r²SCAN+rVV10 run on GaAl5N6 (P31m, #157), neutral vacancy on the N sublattice (site 3 of 3), 36-atom supercell finished: net spin magnetisation per cell = 1 μ_B, max. atomic spin moment ms = 0.201 μ_B
LDA run on W2MoSi6 (C222, #21), vanadium substitutional on W, 1 out of 8 (remark: doubtful: it includes the strain energy of another functional's geometry) finished: energy of substitution = -0.84 eV
r²SCAN+SOC run on TaMoCN (P3m1, #156), (11-20) facet, d_slab = 7.3 Å finished: DOS within ~0.2 eV of EF = 0.364 states/eV per atom
HSE03 run on ZrSSe, nanosheet finished: electron affinity (EA) = 5.07 eV
r²SCAN+rVV10 run on yttrium monochloride (YCl) (R-3m, #166), nanosheet, number of layers: 2 finished: workfunction = 4.67 eV
PBEsol run on Al2NP (R3m, #160), (11-20) facet, d_slab = 5.2 Å finished: nearest-neighbor distance averaged over all atoms = 1.970 Å, geometric slab thickness excluding atomic radii = 4.315 Å, shortest interatomic distance = 1.810 Å
PBE run on LaSnPb2 (P4/mmm, #123) (remark: doubtful) finished: DOS within ~0.4 eV of EF = 0.593 states/eV per atom
r2SCAN run on wurtzite InN (P63mc), (10-10) surface, 6.1 Å film finished: electron affinity (EA) = 4.52 eV; vs experiment: InN (P63mc): electron affinity 5.8 eV (approximate)
PBEsol run on HfZrS4 (Pc, #7) (remark: doubtful) finished: static k value = 24.3
PBE run on NbMoSe4 (Cm, #8), nanosheet, number of layers: 2 finished: workfunction = 5.53 eV
LDA run on NbMo2S3Se3 (P3m1), neutral S vacancy (site 1 of 3), 36-atom cell finished: DOS within ~0.4 eV of EF = 0.254 states/eV per atom
PBEsol run on rutile (titanium(IV) oxide), (100) facet, d_slab = 4.6 Å finished: surface energy per unit area = 0.76 J m⁻²; vs experiment: TiO2 (rutile, P42/mnm): mean surface energy 2.2 J/m² (anhydrous surface)
r2SCAN run on ZrSiC2 (P6_3mc, #186), (10-10) facet, d_slab = 14.2 Å finished: surface energy per unit area = 1.05 J m⁻²
PET-MAD-S 1.6+D3(BJ) (machine-learned potential) run on cotunnite-type calcium dihydride (Pnma, #62), (010) facet, d_slab = 7.1 Å finished: surface energy per unit area = 0.86 J m⁻²
PBEsol run on CdIn2S4 (Fd-3m) finished: formation energy = -0.64 eV/atom
PBE run on HfZrO4 (P21/m), (010) surface, 5.4 Å film finished: surface energy per unit area = 1.58 J m⁻²